Q: What does r2SCAN+rVV10 give for spinel MgSc₂Te₄?
A: The largest principal effective mass of holes is 0.57 m_0, the energy separation to the next band at the valence band maximum is 0.00 eV, the smallest splitting between the lowest and next conduction bands near the conduction band minimum is 0.34 eV, the minimum VB1–VB2 splitting over states near the VBM is 0.00 eV and the n-type Fermi surface complexity factor N_v*K* is 0.9.

Q: What does r2SCAN+rVV10 give for silver magnesium indium iodide (AgMgInI₆) in R3?
A: The largest principal effective mass of holes is 4.06 m_0, the density of states effective mass of holes m_dh is 11.34 m_0, the energy separation to the next band at the valence band maximum is 0.28 eV and the minimum VB1–VB2 splitting over states near the VBM is 0.00 eV.

Task: estimate the r2SCAN+rVV10 result for silver yttrium telluride (AgYTe₂) in P3m1.
Answer: largest principal effective mass of holes 0.73 m_0, energy separation to the next band at the valence band maximum 0.00 eV, smallest splitting between the lowest and next conduction bands near the conduction band minimum 1.35 eV and minimum VB1–VB2 splitting over states near the VBM 0.00 eV

Task: estimate the DFT (r2SCAN) result for barium hafnium tin oxide (Ba₉HfSn₈O₂₇) in R-3.
Answer: largest principal effective mass of holes 2.11 m_0, energy separation to the next band at the valence band maximum 0.00 eV, smallest splitting between the lowest and next conduction bands near the conduction band minimum 3.12 eV, minimum VB1–VB2 splitting over states near the VBM 0.00 eV, splitting between the spin-up and spin-down conduction band minima 0.00 eV and magnitude of the exchange splitting of the valence band edge 0.00 eV

Q: What does DFT (r2SCAN) give for Cu₂ZnSnS₄ (CZTS) in I-4?
A: The largest principal effective mass of holes is 0.90 m_0, the energy separation to the next band at the valence band maximum is 0.07 eV, the smallest splitting between the lowest and next conduction bands near the conduction band minimum is 1.58 eV, the minimum VB1–VB2 splitting over states near the VBM is 0.00 eV, the splitting between the spin-up and spin-down conduction band minima is 0.00 eV and the magnitude of the exchange splitting of the valence band edge is 0.00 eV.

Q: What does r2SCAN+rVV10 give for In₂Te₃S₂ in Cmc2₁?
A: The largest principal effective mass of holes is 4.04 m_0, the energy separation to the next band at the valence band maximum is 0.61 eV, the smallest splitting between the lowest and next conduction bands near the conduction band minimum is 0.00 eV, the minimum VB1–VB2 splitting over states near the VBM is 0.14 eV and the average in-plane hole effective mass is 0.37 m_0.

Q: What does r2SCAN+D4 give for BiCdO₂Br in Cmcm (remark: or more)?
A: The largest principal effective mass of holes is 50 m_0.

Q: What does DFT (r2SCAN) give for PbInBr3 in R3c?
A: The largest principal effective mass of holes is 2.089 m_0, the energy separation to the next band at the valence band maximum is 0.37 eV, the heavier-carrier mean m* is 1.79 m_0 and the average effective mass m* of the heavier charge carrier relative to that of the lighter one is 1.92.

Task: estimate the DFT (r2SCAN) result for Rb₃AuSn₄ intermetallic in Pmmn (remark: or more).
Answer: largest principal effective mass of holes 50 m_0

Q: What does r2SCAN+rVV10 give for rock-salt yttrium nitride?
A: The largest principal effective mass of holes is 0.50 m_0, the energy separation to the next band at the valence band maximum is 0.00 eV, the smallest splitting between the lowest and next conduction bands near the conduction band minimum is 5.00 eV, the minimum VB1–VB2 splitting over states near the VBM is 0.00 eV and the electron DOS effective mass m*_DOS (limited) is 0.63 m_0.

Q: What does DFT (r2SCAN) give for PbB₄O₇ (lead tetraborate) in Pmn2₁?
A: The largest principal effective mass of holes is 2.46 m_0, the energy separation to the next band at the valence band maximum is 0.40 eV, the smallest splitting between the lowest and next conduction bands near the conduction band minimum is 0.79 eV, the minimum VB1–VB2 splitting over states near the VBM is 0.19 eV, the splitting between the spin-up and spin-down conduction band minima is 0.00 eV and the magnitude of the exchange splitting of the valence band edge is 0.00 eV.

Task: estimate the DFT (r2SCAN) result for iron ruthenium phosphide (FeRuP₈) in C2.
Answer: largest principal effective mass of holes 1.131 m_0, energy separation to the next band at the valence band maximum 1.10 eV and n-type Fermi surface complexity factor N_v*K* 6.2

Task: estimate the r2SCAN+rVV10 result for ZrGeO4 in I41/a.
Answer: largest principal effective mass of holes 26.5 m_0, energy separation to the next band at the valence band maximum 0.00 eV, smallest splitting between the lowest and next conduction bands near the conduction band minimum 0.35 eV and minimum VB1–VB2 splitting over states near the VBM 0.00 eV

Q: What does r2SCAN+rVV10 give for spinel Lu₂MgSe₄?
A: The largest principal effective mass of holes is 0.89 m_0, the energy separation to the next band at the valence band maximum is 0.00 eV, the smallest splitting between the lowest and next conduction bands near the conduction band minimum is 0.51 eV, the minimum VB1–VB2 splitting over states near the VBM is 0.00 eV and the heavier-carrier mean m* is 0.89 m_0.

Task: estimate the r2SCAN+rVV10 result for CsSb2I7 in Fmm2.
Answer: largest principal effective mass of holes 3.20 m_0, energy separation to the next band at the valence band maximum 0.27 eV, smallest splitting between the lowest and next conduction bands near the conduction band minimum 0.00 eV, minimum VB1–VB2 splitting over states near the VBM 0.02 eV and heavier-carrier mean m* 0.42 m_0

Q: What does r2SCAN+rVV10 give for calcium indium telluride (CaIn₂Te₄) in R-3m (remark: or more)?
A: The largest principal effective mass of holes is 50 m_0.

Task: estimate the DFT (r2SCAN) result for tetragonal red lead.
Answer: largest principal effective mass of holes 1.77 m_0, energy separation to the next band at the valence band maximum 0.00 eV, smallest splitting between the lowest and next conduction bands near the conduction band minimum 0.97 eV, minimum VB1–VB2 splitting over states near the VBM 0.00 eV, splitting between the spin-up and spin-down conduction band minima 0.00 eV and magnitude of the exchange splitting of the valence band edge 0.00 eV

Task: estimate the r2SCAN+rVV10 result for indium niobium oxide (InNbO₃) in R-3.
Answer: largest principal effective mass of holes 1.80 m_0, energy separation to the next band at the valence band maximum 3.00 eV, smallest splitting between the lowest and next conduction bands near the conduction band minimum 0.09 eV, minimum VB1–VB2 splitting over states near the VBM 2.94 eV and average in-plane hole effective mass 0.45 m_0

Q: What does DFT (r2SCAN) give for radium beryllium oxide (RaBeO₂) in Cmce?
A: The largest principal effective mass of holes is 15.2 m_0, the energy separation to the next band at the valence band maximum is 0.00 eV, the smallest splitting between the lowest and next conduction bands near the conduction band minimum is 0.08 eV and the minimum VB1–VB2 splitting over states near the VBM is 0.00 eV.

Task: estimate the DFT (r2SCAN) result for calcium copper oxide (CaCu₂O₂) in I4₁/amd.
Answer: largest principal effective mass of holes 4.47 m_0, energy separation to the next band at the valence band maximum 0.00 eV, smallest splitting between the lowest and next conduction bands near the conduction band minimum 0.32 eV and minimum VB1–VB2 splitting over states near the VBM 0.00 eV

Q: What does DFT (r2SCAN) give for CdZnGe₂O₆ in Pbca (remark: or more)?
A: The largest principal effective mass of holes is 50 m_0.

Task: estimate the r2SCAN+rVV10 result for ReSeS in F-43m.
Answer: largest principal effective mass of holes 0.61 m_0, energy separation to the next band at the valence band maximum 0.00 eV, smallest splitting between the lowest and next conduction bands near the conduction band minimum 0.43 eV and minimum VB1–VB2 splitting over states near the VBM 0.00 eV

Task: estimate the r2SCAN+rVV10 result for RbSnBr₃ (rubidium tin bromide) in Pnma.
Answer: largest principal effective mass of holes 0.21 m_0, energy separation to the next band at the valence band maximum 0.98 eV, smallest splitting between the lowest and next conduction bands near the conduction band minimum 0.13 eV, minimum VB1–VB2 splitting over states near the VBM 0.86 eV, splitting between the spin-up and spin-down conduction band minima 0.00 eV and magnitude of the exchange splitting of the valence band edge 0.00 eV

When AlSb (F-43m) is measured, the hole mass is 0.4 m_e.
Q: What does r2SCAN+rVV10 give for wurtzite aluminum antimonide?
A: The largest principal effective mass of holes is 0.81 m_0, the energy separation to the next band at the valence band maximum is 0.00 eV, the smallest splitting between the lowest and next conduction bands near the conduction band minimum is 0.13 eV, the minimum VB1–VB2 splitting over states near the VBM is 0.00 eV, the splitting between the spin-up and spin-down conduction band minima is 0.00 eV and the magnitude of the exchange splitting of the valence band edge is 0.00 eV.

Q: What does DFT (r2SCAN) give for TlAuCl₄ (thallium tetrachloroaurate) in C2/c?
A: The largest principal effective mass of holes is 3.60 m_0, the energy separation to the next band at the valence band maximum is 0.42 eV, the smallest splitting between the lowest and next conduction bands near the conduction band minimum is 0.00 eV, the minimum VB1–VB2 splitting over states near the VBM is 0.00 eV and the limited conduction-band density-of-states mass m_d from r²SCAN is 2.52 m_0.

Q: What does DFT (r2SCAN) give for AlSiP₃ in Pnma?
A: The largest principal effective mass of holes is 4.49 m_0, the energy separation to the next band at the valence band maximum is 0.02 eV, the smallest splitting between the lowest and next conduction bands near the conduction band minimum is 0.00 eV, the minimum VB1–VB2 splitting over states near the VBM is 0.00 eV, the splitting between the spin-up and spin-down conduction band minima is 0.00 eV and the magnitude of the exchange splitting of the valence band edge is 0.00 eV.

Task: estimate the r2SCAN+rVV10 result for potassium chromium tin selenide (KCrSnSe₄) in Pm (remark: or more).
Answer: largest principal effective mass of holes 50 m_0

Task: estimate the r2SCAN+rVV10 result for RbLaCd3Se5 in P3m1.
Answer: largest principal effective mass of holes 7.69 m_0, energy separation to the next band at the valence band maximum 0.00 eV, smallest splitting between the lowest and next conduction bands near the conduction band minimum 0.72 eV, minimum VB1–VB2 splitting over states near the VBM 0.00 eV, splitting between the spin-up and spin-down conduction band minima 0.00 eV and magnitude of the exchange splitting of the valence band edge 0.00 eV

Task: estimate the DFT (r2SCAN) result for lithium beryllium phosphide (LiBeP) in P4/nmm.
Answer: largest principal effective mass of holes 0.98 m_0, energy separation to the next band at the valence band maximum 0.65 eV, smallest splitting between the lowest and next conduction bands near the conduction band minimum 1.18 eV, minimum VB1–VB2 splitting over states near the VBM 0.00 eV, splitting between the spin-up and spin-down conduction band minima 0.00 eV and magnitude of the exchange splitting of the valence band edge 0.00 eV

Q: What does DFT (r2SCAN) give for scandium gallium oxide (ScGaO₃) in C2/m?
A: The largest principal effective mass of holes is 10.05 m_0, the energy separation to the next band at the valence band maximum is 0.28 eV, the smallest splitting between the lowest and next conduction bands near the conduction band minimum is 0.47 eV, the minimum VB1–VB2 splitting over states near the VBM is 0.22 eV, the splitting between the spin-up and spin-down conduction band minima is 0.00 eV and the magnitude of the exchange splitting of the valence band edge is 0.00 eV.

Q: What does DFT (r2SCAN) give for CsLiAl2Sb2 in P3m1?
A: The largest principal effective mass of holes is 1.04 m_0, the density of states effective mass of holes m_dh is 0.81 m_0, the energy separation to the next band at the valence band maximum is 0.87 eV and the minimum VB1–VB2 splitting over states near the VBM is 0.76 eV.

Q: What does DFT (r2SCAN) give for calcium iron nitride (Ca₂Fe₂N₃) in C2/m?
A: The largest principal effective mass of holes is 4.34 m_0, the energy separation to the next band at the valence band maximum is 0.71 eV, the smallest splitting between the lowest and next conduction bands near the conduction band minimum is 0.05 eV, the minimum VB1–VB2 splitting over states near the VBM is 0.56 eV, the splitting between the spin-up and spin-down conduction band minima is 0.00 eV and the magnitude of the exchange splitting of the valence band edge is 0.00 eV.